| compound | symmetry | system | method | computed band gap [eV] |
|---|---|---|---|---|
| tantalum selenide (Ta2Se5) | Cmmm | - | HSE06 | 0.00 |
| Ni-Pt-Sn compound Ni7PtSn8 | P-3m1 | [1-100] axis strained uniaxially by -1.5% | SOGGA | 0.00 |
| BrF2Na | R-3m | - | HSE06 | 3.08 |
| Ti-Ta-Nb-Co compound Ti2TaNbCo12 | P4/mmm | [100] axis strained uniaxially by -1.6% | MS1 | 0.00 |